[HSE06+D3] AlGa3S2Se2 (space group P3m1), +1.2% uniaxial strain along [1-100]: electron band mass = 0.51 m0